Within r2SCAN, Na₂Al(CO₃)(PO₄) in #11 is found to have a DOS effective mass md* of the conduction band of 0.58 m₀, a NC (300 K) of 1.1e+19 per cm³, an energy of the next conduction band above the lowest one of 1.01 eV, a hole effective mass mh* of 24 m₀, a density-of-states mass md* for holes of 19 m₀ and a VB effective density of states at room temperature of 2e+21 per cm³.
Within r²SCAN+rVV10, RbGaZrCl₆ in #163 is found to have a DOS effective mass md* of the conduction band of 25 m₀, a NC (300 K) of 3e+21 per cm³, an energy of the next conduction band above the lowest one of 0.00 eV, a hole effective mass mh* of 15 m₀, a density-of-states mass md* for holes of 20 m₀ and a VB effective density of states at room temperature of 2.2e+21 per cm³.
C₁₈H₃₄B₂FeN₂ in #2 was studied in r²SCAN+rVV10, where its DOS effective mass md* of the conduction band equals 4.1 m₀, its NC (300 K) equals 2.1e+20 per cm³, its energy of the next conduction band above the lowest one equals 0.00 eV, its density-of-states mass md* for holes equals 22 m₀, its VB effective density of states at room temperature equals 2.5e+21 per cm³ and its energy separation ΔE to the next valence band equals 0.04 eV.
Li₂Ba₂Pb₇(P₄O₁₃)₂(P₂O₇)₂ in #2 was studied in r2SCAN, where its DOS effective mass md* of the conduction band equals 2.4 m₀, its NC (300 K) equals 9.3e+19 per cm³, its energy of the next conduction band above the lowest one equals 0.20 eV, its hole effective mass mh* equals 14 m₀, its density-of-states mass md* for holes equals 8.9 m₀ and its VB effective density of states at room temperature equals 6.7e+20 per cm³.